Calculated properties

When trigonal Ba₆IrAg (P3̄1c, No. 163) is calculated with r2SCAN, the incompressibility is 12 GPa.

When Co4Pt (I4/m) is calculated with r2SCAN, the incompressibility is 206 GPa.